At the HSE level, the •Si≡Si3 defect near the HfO$_2$/Si(001) interface (0.6 Å into the Si from interface 1, the upper (001) face of Si against HfO2, total charge 0, reaction: Si-F + H2O → Si-OH + HF) (remark: one path at one site in one model; the bonds that change differ from those named; an end point may not be fully relaxed; more than one step, with one saddle converged; not checked against measurements) shows an energy of the transition state relative to the neutral passivated site alone and H2O in the gas of 0.94 eV.
According to HSE, an As dangling bond (backed by one As, one Ga and one In) near the interface of Al2O3 on As-terminated In0.5Ga0.5As(001) (1.4 Å into the In0.5Ga0.5As from interface 2, the lower As-terminated (001) face of In0.5Ga0.5As against Al2O3, total charge 0, reaction: among the atoms of As-Cl + H2O, a step that breaks As-Cl, Al-O, Al-O and O-H and forms As-O, O-H, O-Al, Al-Cl and Al-O) (remark: one path at one site in one model; a more direct path may be much lower; an end point may not be fully relaxed; more than one step, with one saddle converged; not checked against measurements) has an energy of the transition state relative to the neutral passivated site alone and H2O in the gas of 1.38 eV.